First-principles data

DFT (r2SCAN) gives B8 barium oxide an rms displacement of Ba along c at 298 K of 0.094 angstrom, an rms displacement of Ba perpendicular to c at 298 K of 0.088 angstrom, an rms displacement of O along c at 298 K of 0.101 angstrom and an rms displacement of O perpendicular to c at 298 K of 0.119 angstrom.